| Crystal | Space group | Case | Method | Remark | Result |
|---|---|---|---|---|---|
| fluorinated α-phase Al2O3(0001) with 10.2 F per square nanometre | - | reaction Al(NH3)* + 3 F* → Al vacancy + AlF3(NH3)(g) at a top Al atom (originally bonded to 3 F and 3 O), with surface reconstruction, 1.37 nm² surface cell | rev-vdW-DF2//r2SCAN+rVV10 | not checked against measurements; a state may be metastable; the starting site has a lower form; the surface has many rebuilt forms, and lower ones may exist | desorption energy of the volatile etch product 4.43 eV |
| clean (0001) surface of ruthenium | - | reaction Ru(EtCp)(NC4H4) → C11H12NRu* + H* (by C-H scission; Ru(EtCp)(NC4H4) = (ethylcyclopentadienyl)(pyrrolyl)ruthenium) at a full inhibitor layer of acetic acid (bound by AcOH → C2H3O2* + ½ H2; 7.6 per nm²), cell footprint 1.57 nm² | optB88-vdW//r2SCAN+rVV10 | not checked against measurements; an inhibitor lifts off the surface, over an unknown barrier; from a constrained structure, not a true saddle; includes a rearrangement of the surface; the inhibitors move aside, over an unknown barrier | TS energy relative to separated reactants 5.29 eV; activation energy from the adsorbed state 5.99 eV; E_TS(inhibited) − E_TS(uninhibited), each at its best site 8.22 eV |
| bare InP(110) surface | - | reaction MoO2Cl2 → MoO2Cl* + Cl* (dissociative adsorption), cell cross-section 1.47 nm² parallel to the surface | RPBE//r2SCAN+rVV10 | r2SCAN+rVV10 missed its lab check on barriers | activation barrier relative to the adsorbed state 0.04 eV; transition state energy with respect to the isolated reactants -0.19 eV; activation energy for the back reaction 0.49 eV |
| HCl* → Cl* + H* on Cl-precovered Mo(110) (5.3 Cl atoms/nm²) | - | 1.12 nm² of surface per periodic cell | optB88-vdW//rev-vdW-DF2 | the same calculation in rev-vdW-DF2 missed its lab check on clean surfaces' barriers; the layer rearranges into a higher form than its reference, and a lower one may exist; the saddle is mainly another motion than the bond's breaking | reverse activation energy relative to the separately adsorbed products 2.06 eV |
| In-Ga-Zn oxide (amorphous, 1:4:1 metal atomic ratio) | - | O atom (bonded to 2 In and 1 Ga; 3.43 Å from the defect) at interstitial H (charge +1; as a hydroxyl; nearest metals Ga at 2.4 Å, Ga at 2.5 Å, Ga at 2.6 Å, Ga at 2.6 Å and In at 2.7 Å) | DFT-r2SCAN | such values missed their lab check; a learned potential made the glass; the sign means little, as η is near 1 | NQCC C_Q for ¹⁷O -4.17 MHz; EFG asymmetry parameter η 0.95 |
| In-Ga-Zn oxide (amorphous, 3:1:2 metal atomic ratio) | - | O atom (bonded to 2 In and 1 Zn; to 2 In, 1 Ga and 1 Zn without the defect; 1.69 Å from the defect) at an O vacancy (charge +2; the missing O was bonded to 2 In and 2 Zn; nearest metals Zn at 1.9 Å, In at 2.2 Å, In at 2.3 Å, Zn at 2.5 Å and In at 3.6 Å) | LAK on r2SCAN geometries | such values missed their lab check; a learned potential made the glass | NQCC C_Q for ¹⁷O -1.68 MHz |
| HfCd | P4/nmm | r2SCAN structure | r2SCAN + spin-orbit coupling | - | a-axis ρ₀λ figure of merit in the constant-mean-free-path approximation 14.4 ×10⁻¹⁶ Ω m²; ρλ along the c axis at constant λ 18.8 ×10⁻¹⁶ Ω m²; constant-mean-free-path ρλ (harmonic mean over the three principal axes) 15.6 ×10⁻¹⁶ Ω m² |
| Ti(NH2)Br2(ads) → Ti(NH2)Br(ads) + Br(ads) on TiN(100) with mixed N/Ti termination | - | - | rev-vdW-DF2 | this method missed its lab check | E_a from the adsorbed reactant 0.70 eV |
| amorphous HfO2 film surface with an areal OH density of 6.7/nm² | - | C6H6 adsorbed, cell footprint 1.19 nm² | optB88-vdW//r2SCAN+rVV10 | not checked against measurements; one patch of a glass that a learned potential made | energy of molecular adsorption, with negative values meaning bound -0.78 eV |
| ZnO | - | N_i defect, charge +1, spin 1, about Cs symmetry, nucleus: O with 4 Zn at 1.92 to 1.98 Å, 2.95 Å from the atom with the most spin, mean of 2 alike | r2SCAN on HSE06 geometries | - | nuclear quadrupole coupling constant of ¹⁷O -0.92 MHz; net spin within the atom's Voronoi cell 0.028 electrons |
| AlSb | F-43m, no. 216 | perfect screw dislocation, Burgers vector 1/2⟨110⟩, line along ⟨110⟩, core structure: shuffle set, in the middle of a six-membered ring, dipole array with cores 21 Å apart | DFT-r2SCAN | not checked against measurements | dislocation core energy per unit length (core radius r_c = b) 0.372 eV/Å; line energy of the dislocation, sum of core energy and elastic strain energy 0.685 eV/Å; prelogarithmic factor Kb²/4π 0.290 eV/Å; ΔV/L of the dislocation 0.4 Å³/Å |
| 4-atom Mo cluster supported on α-cristobalite SiO2(101) with a single-silanol density of 4.9 nm⁻² | - | most favorable stacked or standing-up configuration | r2SCAN+rVV10 | may include a change of the surface itself | minimum Mo–Mo distance within the cluster 2.19 Å; shortest adsorbate–O(surface) distance 2.26 Å; overall charge state of the cluster from Bader charge analysis 0.20 e; μ_spin(cluster), Hirshfeld 0.0 μ_B; E_adh, frozen free-cluster reference (positive = bound) 2.19 eV |